Relaxed structures from a DFT study of an N vacancy near the interface of Si3N4 on GaN(1-100)

They can include metastable forms and reference structures, such as a clean host or a free molecule. Learned potentials proposed many of the starting structures, and made any amorphous part.

A periodic cell (Ga80H18N149Si50, charge +2, net moment 1 μB), relaxed in r2SCAN:
297
Lattice="12.7344 0 0 0 10.3688 0 -0.7444 -0.0573 24.4299" pbc="T T T"
Ga 7.812 2.597 0.449
Ga 4.707 2.432 0.452
Ga 10.969 2.461 0.511
N 4.572 4.482 0.515
N 1.443 9.616 0.589
N 10.872 9.713 0.647
Ga 1.486 2.536 0.654
N 10.853 4.476 0.734
N 1.315 4.578 0.668
N 7.717 4.61 0.694
N 4.752 9.696 0.838
Ga 1.299 7.698 0.914
Ga 10.855 7.743 0.921
Ga 4.571 7.756 0.936
Ga 7.732 7.721 0.967
N 7.787 9.659 0.974
N 12.562 1.93 1.54
N 9.367 1.958 1.521
Ga 12.556 10.345 1.513
N 3.112 1.937 1.59
N 6.273 1.996 1.57
Ga 2.966 5.14 1.58
Ga 3.05 10.347 1.64
Ga 9.379 0.018 1.721
Ga 6.125 5.131 1.689
Ga 9.301 5.145 1.743
Ga 12.468 5.153 1.689
Ga 6.237 0.057 1.796
N 2.931 7.093 1.753
N 6.12 7.068 1.835
N 12.437 7.115 1.837
N 9.308 7.086 1.87
Ga 12.53 2.55 3.434
Ga 3.03 2.565 3.448
Ga 9.349 2.562 3.443
N 2.976 4.519 3.44
N 12.533 9.727 3.412
Ga 6.189 2.576 3.458
N 6.133 4.515 3.511
N 9.313 4.502 3.548
N 12.5 4.502 3.507
N 2.983 9.704 3.468
N 9.363 9.723 3.542
Ga 2.946 7.74 3.578
Ga 6.136 7.754 3.628
Ga 12.487 7.767 3.62
N 6.169 9.718 3.584
Ga 9.32 7.759 3.65
N 1.406 1.939 4.369
N 4.597 1.936 4.414
N 7.769 1.938 4.411
N 10.945 1.934 4.39
Ga 1.377 5.147 4.411
Ga 4.54 5.159 4.438
Ga 1.382 10.354 4.382
Ga 4.556 10.354 4.449
Ga 10.968 10.353 4.422
Ga 7.766 -0.012 4.471
Ga 10.918 5.149 4.465
Ga 7.722 5.159 4.471
N 1.359 7.105 4.489
N 4.53 7.113 4.506
N 7.72 7.111 4.537
N 10.912 7.106 4.537
Ga 1.385 2.565 6.24
N 1.372 9.708 6.232
Ga 4.568 2.575 6.27
Ga 7.743 2.572 6.275
Ga 10.932 2.561 6.26
N 1.377 4.518 6.262
N 4.546 4.527 6.283
N 7.714 4.521 6.305
N 10.909 4.512 6.303
Ga 1.36 7.748 6.314
Ga 4.534 7.757 6.335
N 4.535 9.712 6.278
N 7.735 9.709 6.29
N 10.945 9.706 6.265
Ga 10.904 7.746 6.353
Ga 7.713 7.754 6.359
Ga 2.944 -0.017 7.19
Ga 6.132 -0.011 7.184
N -0.2 1.925 7.194
N 2.968 1.939 7.2
N 6.149 1.945 7.224
N 9.341 1.931 7.2
Ga -0.218 5.144 7.204
Ga 9.308 5.149 7.234
Ga 2.958 5.159 7.219
Ga 6.127 5.165 7.24
N 2.942 7.114 7.248
N 12.507 7.1 7.239
Ga -0.199 10.339 7.188
Ga 9.339 10.345 7.168
N 6.116 7.121 7.277
N 9.303 7.102 7.265
Ga -0.202 2.548 9.05
Ga 2.969 2.585 9.047
N -0.219 4.497 9.047
N -0.198 9.692 9.033
N 2.94 9.716 9.033
N 6.111 9.73 9.007
N 9.31 9.689 8.981
Ga 6.141 2.596 9.079
Ga 9.328 2.565 9.051
N 2.968 4.535 9.075
N 6.119 4.543 9.091
N 9.28 4.513 9.083
Ga -0.255 7.734 9.063
Ga 9.272 7.734 9.096
Ga 2.929 7.76 9.071
Ga 6.105 7.774 9.112
Ga 4.532 0.027 9.923
Ga 7.726 -0.011 9.878
Ga 10.903 10.313 9.875
N 1.401 1.919 10.016
N 10.936 1.898 9.976
N 4.535 1.991 10.042
N 7.745 1.954 10.007
Ga 1.365 5.136 9.982
Ga 10.902 5.107 9.959
Ga 4.548 5.179 10.048
N 1.332 7.096 9.995
N 4.495 7.133 10.045
N 10.882 7.057 9.974
Ga 1.379 10.333 10.001
Ga 7.692 5.167 10.053
N 7.676 7.116 10.073
N 10.879 9.613 11.645
N 7.703 9.694 11.653
N 4.552 9.767 11.72
Ga 10.964 2.477 11.828
N 10.909 4.431 11.784
N 1.381 4.487 11.826
Ga 1.269 7.747 11.79
Ga 10.819 7.674 11.789
Ga 4.418 7.811 11.848
Ga 1.432 2.529 11.855
Ga 7.77 2.608 11.858
Ga 4.538 2.678 11.893
N 4.556 4.637 11.939
N 7.64 4.564 11.927
Ga 7.623 7.772 11.927
N 1.406 9.693 11.877
Ga 6.183 0.056 12.572
Ga 9.312 10.168 12.596
N 6.151 1.979 12.669
Ga -0.242 5.043 12.732
Ga -0.295 10.213 12.67
N -0.11 1.787 12.775
N 9.364 1.753 12.782
Ga 9.318 4.98 12.794
Ga 2.892 5.189 12.847
N 9.271 6.96 12.819
N -0.324 7.093 12.767
Ga 3.081 10.305 12.839
N 2.737 7.141 12.889
N 3.008 1.911 13.013
N 5.952 7.379 12.981
Ga 6.098 5.306 13.05
H 6.153 2.164 13.675
H 11.82 9.578 13.96
N 8.942 9.231 14.199
N -0.271 3.959 14.321
N 3.757 9.162 14.323
N 9.324 3.886 14.38
Si -0.335 7.667 14.441
Si 5.403 8.554 14.396
N 6.322 9.97 14.402
Si 9.566 2.187 14.494
Si -0.105 2.296 14.474
N 3.115 4.314 14.491
Si 9.278 7.585 14.488
Si 2.54 8.012 14.458
Si 2.919 2.61 14.666
N 0.989 8.793 14.92
N 6.015 4.988 15.006
N 11.152 1.71 15.112
N 10.848 7.617 15.136
Si 7.845 10.055 15.181
N 0.284 6.31 15.273
N 1.42 2.035 15.465
Si 4.487 4.383 15.534
N 8.419 6.327 15.508
H 11.11 0.797 15.552
N 8.552 1.249 15.616
Si -0.438 4.861 15.689
N 4.306 2.607 15.796
Si 9.162 4.696 15.847
N 2.779 6.967 15.784
N 5.543 7.557 15.784
Si 6.761 6.302 16.041
H 10.872 7.276 16.089
H 7.324 3.553 16.507
N 10.794 4.908 16.477
N 7.693 9.047 16.544
Si 1.333 6.501 16.559
Si 0.854 9.313 16.618
H 1.65 4.228 16.694
Si 4.185 7.043 16.689
H 6.721 8.806 16.711
N 8.264 3.582 16.903
N 4.272 5.316 17.017
N 0.858 4.744 17.105
N 2.164 10.325 17.145
Si 1.64 1.633 17.219
Si 8.66 1.895 17.276
Si 4.466 2.21 17.453
N 0.825 7.813 17.495
H 9.931 9.78 17.566
N 12.137 9.908 17.568
N 6.629 6.244 17.896
Si 8.557 9.476 17.934
N 4.813 0.547 17.985
Si 3.523 9.75 18.035
N 2.883 2.451 18.135
Si 10.863 5.431 18.082
N 3.832 8.052 18.081
N 0.266 2.086 18.186
N 10.163 2.135 18.179
N 5.647 3.256 18.234
N 7.767 0.676 18.303
Si 5.41 5.065 18.259
N 10.966 7.111 18.304
Si -0.548 8.29 18.371
Si 11.573 1.03 18.511
Si 0.452 3.78 18.674
N 9.379 5.179 18.943
H 2.365 6.177 18.872
Si 6.247 0.257 19.029
N 8.488 8.092 18.952
N 11.655 4.305 19.12
Si 10.028 3.547 19.328
Si 6.897 7.499 19.277
Si 9.593 6.893 19.388
Si 3.466 6.973 19.429
N 6.048 8.984 19.392
N 4.794 5.842 19.704
Si 5.833 2.761 19.908
Si 2.812 2.876 19.855
N 1.637 4.179 19.867
H 7.538 4.348 19.865
N -0.045 8.507 19.953
N 11.114 0.458 20.191
H 5.397 8.93 20.175
N 6.028 1.162 20.49
N 4.35 3.271 20.505
Si 1.537 9.005 20.49
N 6.991 3.845 20.568
N 9.502 2.862 20.847
N 2.857 7.901 20.758
H -0.612 3.404 20.933
N 2.171 1.768 20.975
N 10.045 6.904 20.995
N 6.925 7.212 20.997
Si 4.821 4.803 21.122
Si 11.91 9.563 21.088
H 10.734 6.176 21.207
H 7.131 6.266 21.284
Si 10.664 1.718 21.443
N -0.576 2.521 21.426
Si 1.781 5.006 21.437
H 2.921 1.305 21.488
N 3.379 5.258 21.847
N 0.728 9.829 21.763
Si 8.077 3.244 21.852
Si 0.983 2.324 22.112
Si 5.922 1.009 22.292
N 1.173 6.42 22.295
Si 9.838 7.847 22.368
Si 6.98 8.266 22.441
H 11.57 3.889 22.464
Si 2.633 7.484 22.489
N 11.024 9.1 22.452
N 1.232 3.931 22.604
N 8.557 9.04 22.613
N 5.597 4.857 22.688
N 5.771 9.584 22.652
N 8.478 4.619 22.831
N 11.471 4.84 22.825
N 7.157 2.111 22.874
N 10.186 1.343 23.097
N 2.703 9.208 23.067
N 4.453 1.263 23.277
Si 9.873 10.052 23.338
Si 0.347 5.209 23.403
Si 4.088 5.313 23.429
Si 1.233 10.102 23.372
N 1.035 1.411 23.533
Si 7.02 5.335 23.524
Si 4.21 9.928 23.521
Si 9.981 5.174 23.566
N 6.932 7.034 23.645
N 9.959 6.842 23.71
N 3.747 6.947 23.668
H 0.061 6.784 24.085
H 6.983 9.862 24.42

A periodic cell (Ga80H18N149Si50, charge -1), relaxed in r2SCAN:
297
Lattice="12.7344 0 0 0 10.3688 0 -0.7444 -0.0573 24.4299" pbc="T T T"
H 7.692 9.928 0.004
Ga 4.677 2.448 0.433
Ga 7.779 2.609 0.448
Ga 10.933 2.446 0.53
N 4.552 4.501 0.521
Ga 1.455 2.534 0.641
N 1.405 9.616 0.602
N 1.287 4.581 0.703
N 7.687 4.628 0.701
N 10.825 9.697 0.71
N 10.823 4.462 0.769
Ga 1.262 7.697 0.9
Ga 10.824 7.733 0.945
Ga 4.541 7.766 0.905
N 4.722 9.709 0.852
Ga 7.702 7.728 0.96
N 7.758 9.667 0.99
Ga 12.53 10.341 1.516
N 3.085 1.945 1.586
N 12.538 1.927 1.558
N 6.242 2.008 1.576
N 9.33 1.962 1.55
Ga 2.948 5.148 1.573
Ga 3.014 10.351 1.619
Ga 9.342 0.025 1.746
Ga 6.096 5.144 1.68
Ga 9.269 5.147 1.746
Ga 12.438 5.149 1.7
N 2.905 7.1 1.743
Ga 6.206 0.071 1.794
N 6.085 7.08 1.831
N 9.266 7.086 1.887
N 12.407 7.108 1.856
Ga 12.518 2.549 3.434
Ga 3.017 2.57 3.435
Ga 9.334 2.567 3.447
N 2.967 4.524 3.44
N 12.52 9.727 3.424
Ga 6.175 2.585 3.451
N 6.123 4.524 3.51
N 12.488 4.5 3.521
N 2.969 9.711 3.463
N 9.3 4.506 3.557
Ga 2.932 7.747 3.56
Ga 6.119 7.763 3.615
Ga 12.474 7.769 3.624
N 6.159 9.726 3.588
N 9.348 9.724 3.562
Ga 9.301 7.762 3.654
Ga 4.543 -0.009 4.437
N 1.397 1.941 4.367
N 4.585 1.942 4.407
N 7.754 1.944 4.413
N 10.933 1.935 4.395
Ga 1.369 5.149 4.406
Ga 4.53 5.165 4.431
Ga 1.372 10.356 4.377
Ga 10.958 10.355 4.426
Ga 7.755 -0.005 4.473
Ga 7.71 5.164 4.467
Ga 10.906 5.15 4.466
N 1.351 7.107 4.482
N 4.515 7.119 4.494
N 7.7 7.115 4.532
N 10.895 7.106 4.537
Ga 1.387 2.566 6.235
N 1.374 9.708 6.224
Ga 4.571 2.578 6.261
Ga 7.748 2.574 6.273
Ga 10.935 2.56 6.261
N 1.382 4.518 6.256
N 4.551 4.529 6.272
N 7.722 4.522 6.297
N 10.912 4.509 6.3
Ga 1.364 7.748 6.306
Ga 10.904 7.745 6.348
Ga 4.537 7.76 6.321
Ga 7.716 7.755 6.349
N 4.541 9.717 6.265
N 7.751 9.71 6.285
N 10.951 9.703 6.264
Ga 2.948 -0.016 7.178
Ga 6.147 -0.008 7.163
N -0.196 1.922 7.187
N 2.973 1.94 7.185
N 6.155 1.947 7.209
N 9.346 1.928 7.197
Ga -0.214 5.139 7.199
Ga 9.314 5.146 7.233
Ga 2.965 5.16 7.21
Ga 6.135 5.166 7.229
N 2.949 7.114 7.227
N 6.12 7.12 7.25
N 12.509 7.094 7.22
Ga -0.194 10.337 7.188
Ga 9.353 10.342 7.176
N 9.305 7.099 7.25
Ga 2.985 2.586 9.039
N -0.205 4.485 9.032
Ga -0.241 7.724 9.047
N -0.18 9.68 9.019
N 2.961 9.713 9.006
N 6.155 9.725 8.967
N 9.348 9.681 8.983
Ga -0.185 2.534 9.054
Ga 6.166 2.597 9.072
Ga 9.351 2.553 9.058
N 2.987 4.535 9.054
N 6.147 4.54 9.065
N 9.302 4.5 9.07
Ga 9.289 7.726 9.087
Ga 2.956 7.756 9.057
Ga 6.129 7.77 9.088
Ga 4.573 0.037 9.862
Ga 7.756 -0.019 9.874
N 10.897 7.044 9.947
N 1.349 7.089 9.947
Ga 10.939 10.287 9.91
N 1.423 1.905 9.995
N 7.765 1.944 9.997
N 10.957 1.874 9.975
N 4.558 1.995 10.008
Ga 1.381 5.129 9.97
Ga 10.921 5.09 9.961
Ga 4.578 5.179 10.029
N 4.532 7.131 9.999
N 7.698 7.105 10.038
Ga 1.398 10.319 9.993
Ga 7.715 5.155 10.05
N 7.761 9.681 11.635
N 4.628 9.787 11.624
N 10.956 9.578 11.683
Ga 1.469 2.515 11.849
Ga 10.995 2.451 11.841
N 10.923 4.394 11.765
N 1.407 4.456 11.785
Ga 10.844 7.636 11.777
Ga 1.292 7.722 11.758
Ga 4.485 7.828 11.821
N 1.43 9.682 11.849
Ga 7.811 2.591 11.867
Ga 4.573 2.665 11.885
N 7.673 4.54 11.904
N 4.615 4.609 11.887
Ga 7.653 7.755 11.907
Ga 6.23 0.037 12.555
Ga 9.366 10.139 12.613
N 6.186 1.962 12.654
Ga -0.219 4.956 12.738
N -0.295 6.96 12.668
N 2.833 7.068 12.706
Ga 3.139 10.33 12.744
N 9.402 1.726 12.789
N -0.077 1.839 12.774
Ga 9.344 4.955 12.792
Ga 2.944 5.146 12.774
N 9.282 6.934 12.77
Ga -0.226 10.237 12.758
N 6.016 7.36 12.935
N 3.042 1.92 12.994
Ga 6.131 5.305 13.051
H 6.177 2.144 13.66
N 3.845 9.112 14.043
H 11.943 9.86 14.128
Si 2.662 7.954 14.236
N 8.964 9.194 14.188
Si -0.288 7.438 14.341
N 9.338 3.874 14.366
N -0.231 4.033 14.382
N 3.166 4.34 14.428
Si 5.445 8.572 14.413
N 6.379 9.976 14.386
Si 9.608 2.181 14.514
Si -0.061 2.362 14.498
Si 9.282 7.54 14.452
Si 2.926 2.653 14.689
N 1.066 8.473 14.654
N 6.047 4.969 14.983
N 10.881 7.524 14.985
N 11.195 1.771 15.138
Si 7.899 10.04 15.192
N 1.439 2.072 15.452
Si 4.495 4.425 15.527
N 0.287 6.316 15.477
N 8.441 6.306 15.489
H 11.196 0.865 15.592
N 8.614 1.225 15.627
N 2.877 7.137 15.7
N 5.592 7.529 15.748
N 4.294 2.666 15.818
Si 9.205 4.674 15.852
Si -0.326 4.828 15.878
Si 6.778 6.288 16.039
H 10.926 7.292 15.971
Si 1.289 7.47 16.16
H 7.352 3.507 16.472
N 10.8 4.834 16.517
N 7.751 9.032 16.545
Si 4.196 7.118 16.716
H 6.777 8.815 16.73
N 8.287 3.553 16.879
N 4.301 5.366 16.984
H 1.616 4.836 17.144
Si 3.935 9.872 17.066
N 2.232 0.128 17.266
Si 1.614 1.737 17.25
Si 8.696 1.882 17.309
N 0.668 4.486 17.255
Si 4.459 2.332 17.502
H 9.946 9.761 17.6
N 0.844 7.961 17.687
N 6.65 6.269 17.909
N 4.893 0.752 17.993
Si 8.56 9.478 17.968
N 12.134 9.927 18.032
N 2.865 2.597 18.145
Si 10.851 5.348 18.121
N 3.814 8 18.134
Si 1.194 9.613 18.214
N 7.81 0.69 18.314
N 10.147 2.123 18.288
N 5.66 3.362 18.261
Si 5.398 5.129 18.271
N 10.871 7.039 18.266
N 0.244 2.009 18.351
Si 12.058 8.202 18.485
Si 11.524 1.022 18.746
Si 0.368 3.713 18.756
H 5.072 8.751 18.827
Si 6.24 0.298 18.977
N 9.329 5.132 18.981
H 2.316 6.103 18.998
N 8.504 8.121 19.039
N 6.056 9 19.045
Si 6.893 7.551 19.249
N 11.58 4.257 19.259
Si 9.974 3.526 19.419
Si 9.546 6.839 19.413
Si 3.399 6.972 19.447
N 4.776 5.832 19.747
Si 5.824 2.755 19.897
Si 2.773 2.87 19.866
H 7.483 4.405 19.945
N 1.561 4.138 19.953
N -0.291 8.248 20.145
N 11.002 0.431 20.394
Si 1.36 8.918 20.411
N 6.089 1.158 20.507
N 4.33 3.205 20.526
N 6.95 3.845 20.614
N 2.751 7.904 20.78
N 9.452 2.838 20.943
N 2.11 1.752 20.974
H 12.048 3.376 20.965
N 9.971 6.865 21.038
N 6.866 7.296 20.989
Si 4.779 4.745 21.115
H 10.709 6.186 21.241
Si 11.81 9.463 21.186
H 6.469 6.423 21.292
H 2.809 1.165 21.416
N -0.643 2.527 21.516
Si 1.748 4.975 21.471
Si 10.61 1.702 21.559
N 0.654 9.778 21.763
Si 8.024 3.241 21.885
N 3.349 5.179 21.872
Si 0.947 2.311 22.119
Si 5.891 1.02 22.286
N 1.16 6.384 22.366
Si 9.76 7.817 22.405
Si 6.919 8.303 22.436
H 11.547 3.895 22.482
Si 2.574 7.522 22.477
N 8.502 9.043 22.644
N 10.966 9.04 22.588
N 1.206 3.902 22.664
N 5.577 4.876 22.689
N 5.735 9.62 22.706
N 7.115 2.113 22.919
N 8.447 4.603 22.873
N 11.444 4.835 22.88
N 2.662 9.223 23.106
N 10.136 1.324 23.209
N 4.412 1.288 23.288
Si 1.176 10.086 23.344
Si 0.328 5.187 23.428
Si 4.061 5.329 23.414
Si 9.817 10.023 23.4
N 0.985 1.389 23.541
Si 6.996 5.357 23.514
Si 4.168 9.955 23.526
Si 9.943 5.155 23.593
N 3.717 6.963 23.639
N 6.874 7.054 23.642
N 9.867 6.816 23.757
H 0 6.813 24.087

A periodic cell (Ga80H18N149Si50, charge +1), relaxed in r2SCAN:
297
Lattice="12.7344 0 0 0 10.3688 0 -0.7444 -0.0573 24.4299" pbc="T T T"
Ga 4.719 2.429 0.447
Ga 7.823 2.597 0.442
Ga 10.98 2.46 0.496
N 4.581 4.478 0.519
Ga 1.494 2.538 0.647
N 1.456 9.617 0.572
N 10.892 9.713 0.638
N 10.858 4.479 0.731
N 1.319 4.579 0.673
N 7.726 4.609 0.694
N 4.771 9.691 0.848
Ga 1.307 7.7 0.9
Ga 4.576 7.749 0.916
Ga 10.867 7.744 0.913
Ga 7.74 7.72 0.963
N 7.801 9.657 0.975
N 12.57 1.932 1.538
N 9.38 1.958 1.518
Ga 12.575 10.345 1.499
N 3.121 1.934 1.586
N 6.285 1.996 1.573
Ga 2.973 5.14 1.572
Ga 3.058 10.341 1.621
Ga 9.397 0.018 1.708
Ga 6.13 5.128 1.681
Ga 9.309 5.145 1.738
Ga 12.473 5.155 1.685
N 2.937 7.093 1.75
Ga 6.251 0.057 1.797
N 6.126 7.066 1.829
N 12.445 7.116 1.838
N 9.319 7.087 1.867
Ga 3.037 2.564 3.44
Ga 9.357 2.562 3.436
Ga 12.536 2.55 3.427
N 2.981 4.519 3.438
N 12.542 9.729 3.408
Ga 6.196 2.577 3.454
N 6.139 4.516 3.51
N 9.319 4.503 3.546
N 12.505 4.503 3.506
N 2.989 9.706 3.462
N 9.373 9.725 3.537
Ga 2.952 7.742 3.57
Ga 6.14 7.754 3.619
Ga 9.328 7.761 3.644
Ga 12.495 7.77 3.616
N 6.178 9.717 3.587
N 1.412 1.941 4.366
N 4.604 1.938 4.412
N 7.777 1.94 4.41
N 10.951 1.936 4.389
Ga 1.383 5.148 4.406
Ga 4.544 5.16 4.434
Ga 1.389 10.355 4.376
Ga 4.562 10.354 4.442
Ga 10.976 10.355 4.417
Ga 7.775 -0.01 4.468
Ga 7.727 5.16 4.466
Ga 10.923 5.151 4.462
N 1.366 7.107 4.488
N 4.535 7.114 4.503
N 7.726 7.113 4.533
N 10.918 7.108 4.536
Ga 1.388 2.567 6.236
N 1.375 9.71 6.23
Ga 4.571 2.577 6.266
Ga 7.746 2.574 6.272
Ga 10.935 2.563 6.258
N 1.38 4.521 6.261
N 4.548 4.529 6.281
N 7.716 4.524 6.303
N 10.911 4.514 6.302
Ga 1.364 7.75 6.311
Ga 4.538 7.759 6.332
N 4.538 9.715 6.276
N 7.74 9.711 6.288
N 10.948 9.708 6.263
Ga 10.906 7.749 6.351
Ga 7.716 7.756 6.354
Ga 2.946 -0.015 7.189
Ga 6.136 -0.009 7.182
N -0.198 1.928 7.192
N 2.971 1.942 7.198
N 6.152 1.948 7.223
N 9.343 1.933 7.199
Ga -0.216 5.146 7.203
Ga 2.961 5.161 7.218
Ga 6.128 5.167 7.24
Ga 9.309 5.152 7.232
N 2.946 7.116 7.248
N 12.51 7.102 7.237
Ga -0.196 10.342 7.186
Ga 9.342 10.347 7.168
N 6.119 7.123 7.276
N 9.305 7.105 7.263
Ga 2.969 2.588 9.047
N -0.22 4.5 9.046
N -0.199 9.695 9.031
N 2.939 9.719 9.031
N 6.112 9.732 9.005
N 9.309 9.691 8.981
Ga -0.202 2.55 9.05
Ga 6.141 2.598 9.08
Ga 9.327 2.567 9.052
N 2.968 4.538 9.074
N 6.118 4.545 9.09
N 9.277 4.515 9.08
Ga -0.256 7.737 9.062
Ga 9.27 7.736 9.096
Ga 2.931 7.763 9.072
Ga 6.104 7.776 9.114
Ga 4.532 0.029 9.922
Ga 7.726 -0.01 9.883
Ga 10.903 10.313 9.88
N 1.401 1.923 10.013
N 10.934 1.9 9.974
N 4.535 1.993 10.04
N 7.744 1.955 10.007
Ga 1.364 5.139 9.984
Ga 10.899 5.109 9.958
N 1.331 7.1 9.993
N 4.495 7.135 10.047
N 10.881 7.059 9.971
Ga 1.376 10.335 10.004
Ga 4.547 5.181 10.053
Ga 7.69 5.168 10.057
N 7.676 7.118 10.074
N 10.877 9.611 11.647
N 7.703 9.695 11.656
N 4.549 9.769 11.715
Ga 10.959 2.479 11.83
N 10.899 4.433 11.778
N 1.378 4.49 11.824
Ga 10.812 7.675 11.789
Ga 1.266 7.752 11.792
Ga 1.43 2.532 11.856
Ga 7.767 2.608 11.862
Ga 4.532 2.679 11.899
N 4.552 4.637 11.94
N 7.633 4.563 11.928
Ga 4.413 7.813 11.858
Ga 7.616 7.771 11.935
N 1.397 9.698 11.875
Ga 6.178 0.052 12.575
Ga 9.313 10.166 12.607
N 6.147 1.978 12.669
Ga -0.249 5.039 12.729
Ga -0.301 10.225 12.688
N -0.118 1.803 12.761
N 9.359 1.754 12.784
Ga 9.311 4.979 12.798
N 9.266 6.959 12.816
N -0.331 7.089 12.757
Ga 3.076 10.307 12.838
Ga 2.888 5.189 12.854
N 2.733 7.138 12.883
N 3.003 1.914 13.01
N 5.948 7.378 12.986
Ga 6.088 5.306 13.067
H 6.148 2.161 13.675
H 11.79 9.71 14.001
N 8.933 9.225 14.205
N -0.306 3.964 14.311
N 3.749 9.161 14.303
N 9.307 3.89 14.383
Si -0.324 7.624 14.439
Si 5.389 8.559 14.415
N 6.314 9.97 14.403
Si 9.554 2.191 14.501
Si -0.119 2.304 14.466
N 3.11 4.314 14.494
Si 9.272 7.578 14.49
Si 2.535 8.012 14.458
Si 2.907 2.61 14.674
N 0.969 8.78 14.879
N 5.998 4.99 15.017
N 11.139 1.726 15.114
N 10.854 7.599 15.113
Si 7.836 10.053 15.187
N 0.307 6.281 15.256
N 1.395 2.05 15.445
N 8.405 6.331 15.508
H 11.102 0.814 15.558
N 8.537 1.25 15.615
Si 4.47 4.385 15.558
Si -0.445 4.853 15.693
N 4.281 2.602 15.813
N 2.782 6.98 15.788
N 5.527 7.565 15.801
Si 9.152 4.7 15.854
Si 6.743 6.308 16.053
H 10.872 7.353 16.098
H 7.303 3.572 16.534
N 10.786 4.914 16.479
N 7.68 9.042 16.546
Si 1.338 6.5 16.556
Si 0.835 9.329 16.588
H 1.643 4.225 16.705
Si 4.166 7.081 16.738
H 6.703 8.821 16.717
N 8.253 3.584 16.906
N 4.257 5.33 17.03
N 2.132 -0.032 17.096
N 0.847 4.741 17.107
Si 1.612 1.621 17.203
Si 8.628 1.891 17.282
N 0.804 7.821 17.45
Si 4.428 2.164 17.477
N 12.1 9.904 17.539
H 9.898 9.805 17.58
N 6.626 6.229 17.898
Si 8.527 9.485 17.945
N 4.7 0.532 18.093
N 2.838 2.465 18.126
Si 10.863 5.436 18.087
N 3.786 8.047 18.133
N 0.238 2.084 18.17
N 10.136 2.125 18.18
N 5.637 3.237 18.22
N 7.71 0.675 18.292
Si 5.4 5.05 18.262
N 10.976 7.117 18.311
Si 3.28 9.749 18.31
Si -0.532 8.302 18.374
Si 11.557 1.018 18.5
Si 0.443 3.767 18.674
N 9.377 5.186 18.945
H 2.357 6.144 18.938
Si 6.178 0.237 19.03
N 8.484 8.09 18.951
N 11.646 4.298 19.117
Si 10.021 3.544 19.321
Si 6.895 7.483 19.281
Si 9.599 6.903 19.388
N 6.05 8.96 19.403
Si 3.466 6.952 19.467
N 4.81 5.821 19.72
Si 2.806 2.879 19.848
Si 5.842 2.738 19.893
N 1.618 4.17 19.875
H 7.531 4.352 19.871
N 0.054 8.544 19.916
H 5.337 8.877 20.125
N 11.133 0.444 20.184
Si 1.714 9.136 20.331
N 6.055 1.149 20.509
N 4.359 3.245 20.483
N 6.992 3.829 20.566
N 9.507 2.854 20.845
N 2.891 7.886 20.793
H -0.61 3.401 20.924
N 2.187 1.797 20.993
N 10.079 6.906 20.987
N 6.953 7.198 21.001
Si 4.827 4.768 21.122
Si 12.011 9.563 21.064
H 10.764 6.171 21.185
H 7.131 6.248 21.292
Si 10.677 1.705 21.427
N -0.572 2.519 21.418
Si 1.779 4.996 21.442
H 2.937 1.327 21.497
N 0.829 9.879 21.693
Si 8.086 3.238 21.848
N 3.381 5.182 21.856
Si 0.982 2.322 22.11
Si 5.944 1.003 22.293
N 1.179 6.408 22.307
Si 9.898 7.854 22.355
Si 7.016 8.262 22.433
N 11.09 9.11 22.438
H 11.574 3.882 22.458
Si 2.615 7.507 22.478
N 1.219 3.925 22.614
N 8.604 9.034 22.598
N 5.607 4.851 22.691
N 5.805 9.582 22.671
N 8.486 4.618 22.827
N 11.474 4.831 22.825
N 7.175 2.109 22.883
N 10.205 1.343 23.092
N 2.724 9.207 23.095
N 4.474 1.257 23.286
Si 9.916 10.048 23.32
Si 1.254 10.108 23.331
Si 0.35 5.206 23.401
Si 4.086 5.303 23.418
N 1.029 1.41 23.533
Si 7.027 5.334 23.519
Si 4.234 9.922 23.527
Si 9.987 5.176 23.559
N 6.954 7.034 23.645
N 9.988 6.845 23.702
N 3.733 6.933 23.653
H 0.057 6.788 24.083
H 6.985 9.856 24.419
